We ran vdW-DF-C09 on hexagonal Mg₃La (0001) (space group P6₃/mmc) (7.9 Å slab) (remark: doubtful: it includes the strain energy of another functional's geometry) and found that its surface energy is 1.00 J/m2.
When Ga substituting for Cd in CdF2 (space group P42/mnm) (1 in 8) is calculated with LDA, the calculated widest gap near the Fermi level is 2.398 eV and the calculated gap between filled and empty levels is 0.000 eV. Experiment gives undoped CdF2 (cubic fluorite, Fm-3m) a band gap of 8.0 eV.